{"formula": "CaF2-type CoSi2", "case": "complex formed by a Pt-on-Co substitution and a Co vacancy, in the lowest form on its migration path", "xc": "PBEsol", "remark": "a rival form or path lies close; not checked against measurements", "V_rel [Å³]": 4.1}